## wurtzite GaN (P63mc), Ru on Ga's site, charge +2, spin 1/2, about Cs symmetry, nucleus: Ga with 4 N at 1.92 to 2.03 Å, 3.2 Å from the atom with the most spin, mean of 2 alike
PBEsol on HSE06 geometries results
⁶⁹Ga quadrupole coupling constant: 26.2 MHz
site spin magnetisation (Voronoi-cell integration): 0.004 electrons

## β-Ga2O3 (C2/m), Mo on Ga's site, charge +1, spin 1, on the Ga site with 6 O at a mean 2.00 Å, about C1 symmetry, nucleus: Ga with 4 O at 1.83 to 1.85 Å, 3.38 Å from the atom with the most spin
r²SCAN on HSE06 geometries results
⁶⁹Ga quadrupole coupling constant: 14.9 MHz
site spin magnetisation (Voronoi-cell integration): 0.007 electrons

## indium gallium zinc oxide (InGaZnO₄) (P2/m, monoclinic), N-on-O substitution adjacent to a N-on-O substitution (N_O–N_O), Ga and Zn ordered in rows, charge -1, spin 1/2, on the O site with 2 Ga and 2 Zn at a mean 2.03 Å and the O site with 2 Ga and 2 Zn at a mean 2.03 Å, about C1 symmetry, nucleus: Ga with 2 N at 1.87 to 1.94 Å and 2 O at 1.90 to 1.98 Å, 1.94 Å from the atom with the most spin
r²SCAN on HSE06 geometries results
⁶⁹Ga quadrupole coupling constant: -39.2 MHz
site spin magnetisation (Voronoi-cell integration): -0.008 electrons